Simulation summary

When orthorhombic Ag2SiSSe2 in Cmc21 is calculated with B3PW91, the theoretical Eg is 2.10 eV.
We ran HSE on tetragonal Cd2HfAlPd4 in P4/mmm (1/1 superlattice) and found that its average volume per atom is 16.6 Å^3/atom.
When orthorhombic ordered ZrTe0.5Se0.5 in Pmc21 is calculated with optB86b-vdW (remark: doubtful: it includes the strain energy of another functional's geometry), the enthalpy of formation is -1.08 eV atom⁻¹.
We ran r²SCAN on Mg2SnGeO6 in Amm2 (2 + 2 superlattice) and found that its average volume per atom is 10.0 Å^3/atom.